Calculated properties

clean Cu(111) surface, Zr atom (bonded to 4 Cl, and to 5 Cu of the surface) of intact adsorbed ZrCl4, coverage = 1.14/nm2
functional: r2SCAN ΔSCF on r2SCAN+rVV10 geometries
remark: not checked against measurements; less sure for a transition metal in a compound
Zr 3d5/2 chemical shift from zirconium bonded to 4 Cl in the free ZrCl4 molecule, vacuum-referenced by adding the adsorbate-free surface's work function: -3.91 eV
initial-state (IS) shift of the Zr 3d5/2 core-electron binding energy from that of Zr attached to 4 Cl in gaseous ZrCl4, corrected by adding the adsorbate-free surface's work function: -0.55 eV
core-hole relaxation component of the zirconium 3d5/2 binding energy shift relative to Zr bonded to 4 Cl in an isolated ZrCl4 molecule, vacuum-aligned by adding the work function of the adsorbate-free slab: -3.36 eV